Simulation summary

Crystal & Space group & Theory & Remark & Energy of mixing from SiSSe and SnSSe in the P1 structure [meV/atom] \\
\hline
SnSiS$_2$Se$_2$ & P1, no. 1 & PBEsol+D3 & doubtful: it includes the strain energy of another functional's geometry & -13.56 \\